According to LC-ωPBE-D3(BJ)/SMD//B3LYP-D4, cleavage of the B–N bond between B(NH2)(OH) and NHB(NH2)2 by HF and H3O⁺ (aq), cluster model of BN (explicit solvation by 3 extra waters, 1 molar etchant in preassociated form, associative channel) (remark: this method missed its lab check; no saddle was found, so a constrained structure stands in for it) has a Gibbs energy ΔG of the B–N bond-breaking transition state TS3 at 25 °C referenced to infinitely separated reactants of -13.5 kJ mol⁻¹.
At the LC-ωPBE-D3(BJ)/SMD//B3LYP-D4 level, neutral Si–N bond hydrolysis in SiF3–NHBH2 (SiBN cluster model) in water (neat H₂O, associative path, 3 added explicit H₂O) (remark: this method missed its lab check; in ωB97M-V/SMD it lies below a neighboring minimum, so is no barrier from that side) shows a Gibbs energy ΔG of the Si–N bond-breaking transition state TS3 at 25 °C referenced to infinitely separated reactants of 13.6 kJ mol⁻¹.
At the ωB97M-V/C-PCM//B3LYP-D4 level, the aqueous cleavage of the Si-Ge bond of Si(OH)-Ge at a corner of a ten-atom cage cut from silicon and capped with H, as on a (111) face, with Si elsewhere (a cluster model of SiGe) by HF (1 M etchant, 3 more waters treated explicitly, associative channel) (remark: this method missed its lab check; in ωB97M-V/SMD it lies below a neighboring minimum, so is no barrier from that side) shows a free energy of the H-transfer transition state TS3 relative to the isolated reactants at 25 °C of 59.3 kJ mol⁻¹.
At the LC-ωPBE-D3(BJ)/SMD//B3LYP-D4 level, Si–O bond cleavage in SiF3-OSiH3 (a cluster model of SiO2) by HF in aqueous solution (1 M etchant, 4 more waters treated explicitly, associative channel) (remark: this method missed its lab check; in ωB97M-V/SMD it lies below a neighboring minimum, so is no barrier from that side) shows a free energy of the H-transfer transition state TS3 relative to the isolated reactants at 25 °C of 2.0 kJ mol⁻¹.
According to ωB97M-V/C-PCM//B3LYP-D4, hydrolytic Si–N scission mediated by aqueous NH3 in a Si(NHSiH3)F2-NHSiH3 cluster representing silicon nitride (1 M etchant, 3 more waters treated explicitly, associative channel) (remark: this method missed its lab check; in ωB97M-V/SMD it lies below a neighboring minimum, so is no barrier from that side) has a free energy of the H-transfer transition state TS3 relative to the isolated reactants at 25 °C of 14.4 kJ mol⁻¹ and a G_rel of the 4th TS (Si–N bond-breaking step, 25 °C, separated reactants as reference) of 24.2 kJ mol⁻¹.
According to r²SCAN-D4/SMD//B3LYP-D4, H3PO4-assisted hydrolysis of the Si–O bond in Si(OH)3-OZr(OH)3 (zirconium silicate cluster model) in aqueous solution (1 M etchant, 3 more waters treated explicitly, associative channel) (remark: this method missed its lab check; includes the metal's uptake of water; the metal may hold too few waters; forms with a further bridge, which can be much lower, were left out) has a Gibbs energy ΔG of the Si–O bond-breaking transition state TS3 at 25 °C referenced to infinitely separated reactants of 9.4 kJ mol⁻¹.
According to LC-ωPBE-D3(BJ)/SMD//B3LYP-D4, the Si–N bond-breaking reaction of Si(OH)F2-NHSiH3 (a cluster representing silicon nitride) with F⁻ and NH4⁺ in water (explicit solvation by 3 extra waters, 1 molar etchant in preassociated form, associative channel) (remark: this method missed its lab check; in ωB97M-V/SMD it lies below a neighboring minimum, so is no barrier from that side) has a free energy of the H-transfer transition state TS3 relative to the isolated reactants at 25 °C of 11.9 kJ mol⁻¹.
At the PBE0-D3(BJ)/SMD//B3LYP-D4 level, the aqueous cleavage of the Si-N bond of Si(NHSiH3)F2-NHSiH3 (a cluster model of silicon nitride) by HF (3 further explicit waters, etchant at 1 mol/L, associative path) (remark: this method missed its lab check) shows a free-energy change at 25 °C on going from the isolated reactants to the third transition state (formation of the Si-O bond) of 21.3 kJ mol⁻¹ and a ΔG(INT3, adduct) vs. separated reactants at 25 °C of 4.8 kJ mol⁻¹.